crystal & space group & case & theory & formation energy [eV] \\
\hline
Co$_4$YB & P6/mmm, no. 191 & V$_{Y}^{×}$, 1a position, fractional coordinates 0, 0, 0, yttrium-rich environment & r2SCAN meta-GGA & 3.45 \\
W$_2$As$_3$ & C2/m, no. 12 & V$_{W}^{×}$, W-rich chemical potentials, position 4i, (x, y, z) = (0.25, 0, 0.13) & r2SCAN meta-GGA & 1.75 \\